- fluorinated m-ZrO2(-111), F areal density 18.0 × 10¹⁴ cm⁻², top Zr atom (originally bonded to already come out onto the surface, 6.4 Å from its site, and has 6 F) carrying 2 hfac (the surface has 2 F fewer), reconstructed surface, 1.33 nm² cell: r2SCAN+rVV10 (remark: crowded by its periodic images; the surface has many rebuilt forms, and lower ones may exist; the surface is metastable, as it has a lower form) atoms-in-molecules (AIM) Bader charge of Zr 2.81 e, Σq_Bader over the ligands -1.25 e, distance the Zr atom is displaced outwards -0.34 Å, d_min(Zr–surface) 2.14 Å, number of remaining Zr–surface bonds 4
- β-ZrF4(-111), top Zr atom (originally bonded to 6 F) carrying 2 hfac (the surface has 2 F fewer), 1.80 nm² cell: r2SCAN+rVV10 atoms-in-molecules (AIM) Bader charge of Zr 2.83 e, Σq_Bader over the ligands -1.29 e, distance the Zr atom is displaced outwards 0.65 Å, d_min(Zr–surface) 1.99 Å, number of remaining Zr–surface bonds 3